DFT results

Q: What does r²SCAN+rVV10 give for a free-standing (010) film of 7 cation layers cut from monoclinic (P21/c) Hf0.5Zr0.5O2 (Hf and Zr in alternate planes, bare) (remark: not checked against measurements)?
A: The surface stress f_xx (x along the 5.11 Å cell edge, tensile > 0) is 1.01 N/m, the τ_⊥ (surface stress normal to the 5.11 Å cell edge, tension positive) is 4.79 N/m and the magnitude of the surface shear stress along the 5.11 Å cell edge is 0.40 N/m.